formula & case & method & result \\
\hline
gaseous SnMe(OH)2 & name: dihydroxo(methyl)tin & ωB97X-D3(BJ) & interatomic distance d(Sn-C) 2.146 Å; distance from the tin centre to a ligand oxygen atom 1.978 Å; minimum bond angle θ(C–Sn–O) 104 degrees; maximum bond angle θ(C-Sn-O) 105 degrees; O–Sn–O angle 105 degrees \\
gaseous SnMe2Br2⁻ & doublet, anion of: dibromodimethyltin & ωB97X-D3(BJ) & distance from the tin centre to a ligand carbon atom 2.160 Å; distance from the tin centre to a ligand bromine atom 2.718 Å; Br–Sn–Br angle 162 degrees; minimum bond angle θ(Br–Sn–C) 95 degrees; maximum bond angle θ(Br-Sn-C) 96 degrees; C–Sn–C angle 106 degrees \\
gaseous SnMe(NMe2)⁻ & doublet, anion of: (dimethylamido)(methyl)tin & ωB97X-D3(BJ) & distance from the tin centre to a ligand carbon atom 2.232 Å; interatomic distance d(Sn-N) 2.138 Å; C–Sn–N valence angle 94 degrees \\
gaseous SnMe3(NiPr2) & - & PBE0-D3(BJ) & Sn-C bond length (central atom to ligand) 2.153 Å; Sn-N bond length (central atom to ligand) 2.041 Å; q(Sn) of the central atom, IAO 1.25 e; QTAIM charge on the central Sn 1.75 e \\
gaseous Sn(iPr)(NMe2)3 & name: tris(dimethylamido)(isopropyl)tin & ωB97X-D3(BJ) & distance from the tin centre to a ligand carbon atom 2.134 Å; shortest distance from the central tin atom to a ligand nitrogen atom 2.009 Å; longest Sn–N distance from the central atom to a ligand 2.020 Å; minimum bond angle θ(C–Sn–N) 110 degrees; maximum bond angle θ(C-Sn-N) 116 degrees; N-Sn-N bond angle (min.) 102 degrees \\
gaseous SnMe3⁻ & singlet, anion of: trimethyltin & ωB97X-D3(BJ) & distance from the tin centre to a ligand carbon atom 2.229 Å; C-Sn-C bond angle (min.) 93 degrees; largest carbon–tin–carbon bond angle 94 degrees \\
gaseous SnEt2 & - & PBE0-D3(BJ) & Sn-C bond length (central atom to ligand) 2.199 Å; q(Sn) of the central atom, IAO 0.60 e; QTAIM charge on the central Sn 0.86 e \\
gaseous Sn(tBu)(NMe2)3⁺ & doublet, cation of: (tert-butyl)tris(dimethylamido)tin & ωB97X-D3(BJ) & distance from the tin centre to a ligand carbon atom 2.138 Å; shortest distance from the central tin atom to a ligand nitrogen atom 1.974 Å; longest Sn–N distance from the central atom to a ligand 2.219 Å; minimum bond angle θ(C–Sn–N) 103 degrees; maximum bond angle θ(C-Sn-N) 123 degrees; N-Sn-N bond angle (min.) 95 degrees \\
gaseous SnMe2(OH)⁻ & singlet, anion of: hydroxodimethyltin & ωB97X-D3(BJ) & distance from the tin centre to a ligand carbon atom 2.232 Å; interatomic distance d(Sn-O) 2.081 Å; C–Sn–C angle 92 degrees; C–Sn–O valence angle 95 degrees \\
gaseous Sn(vinyl)3⁺ & singlet, cation of: trivinyltin & ωB97X-D3(BJ) & distance from the tin centre to a ligand carbon atom 2.070 Å; C–Sn–C angle 120 degrees \\
gaseous SnMe2(NMe2)⁺ & singlet, cation of: (dimethylamido)dimethyltin & ωB97X-D3(BJ) & distance from the tin centre to a ligand carbon atom 2.098 Å; interatomic distance d(Sn-N) 1.937 Å; C–Sn–C angle 131 degrees; C–Sn–N valence angle 115 degrees \\
gaseous SnMeI2 & name: diiodo(methyl)tin & ωB97X-D3(BJ) & interatomic distance d(Sn-C) 2.151 Å; distance from the tin centre to a ligand iodine atom 2.655 Å; C–Sn–I valence angle 107 degrees; I–Sn–I angle 107 degrees \\
gaseous SnMe(OH)3 & - & PBE0-D3(BJ) & Sn-C bond length (central atom to ligand) 2.110 Å; Sn-O bond length (central atom to ligand) 1.962 Å; q(Sn) of the central atom, IAO 1.72 e; QTAIM charge on the central Sn 2.23 e \\
gaseous SnMe2(SiH3) & name: dimethyl(silyl)tin & ωB97X-D3(BJ) & distance from the tin centre to a ligand carbon atom 2.149 Å; interatomic distance d(Sn-Si) 2.546 Å; C–Sn–C angle 107 degrees; C–Sn–Si valence angle 111 degrees \\
homogeneous gas reaction in which SnCl2 and Zn(C2H5)2 swap ligands to yield Sn(C2H5)Cl and Zn(C2H5)Cl & - & ωB97X-D3(BJ) & Sn-C bond length in the first product (bond formed by the reaction) 2.17 Å; Mayer bond order of the first product's new tin–carbon bond 1.01; Hirshfeld partial charge on the Sn atom of the first product 0.41 e; r(Zn–Cl) for the bond formed in the second product 2.11 Å; second-product Mayer bond order for the newly created Zn–Cl bond 1.02; net charge on Zn in the second product from Hirshfeld population analysis 0.50 e \\
gaseous SnMe3(OSiH3) & - & PBE0-D3(BJ) & Sn-C bond length (central atom to ligand) 2.138 Å; Sn-O bond length (central atom to ligand) 1.987 Å; q(Sn) of the central atom, IAO 1.39 e; QTAIM charge on the central Sn 1.82 e \\